First-principles data

Task: estimate the DFT (r2SCAN) result for Ca₂Ru₂O₇ (Ima2).
Answer: formation enthalpy -1.98 eV per atom

Q: What does DFT (r2SCAN) give for ScGa₂Al (P4/mmm)?
A: The formation enthalpy is -0.50 eV per atom.

Task: estimate the DFT (r2SCAN) result for CaTe₂ (Pnnm).
Answer: formation enthalpy -1.17 eV per atom

Q: What does DFT (r2SCAN) give for Rh₂Si (Fm3̄m)?
A: The formation enthalpy is -0.74 eV per atom.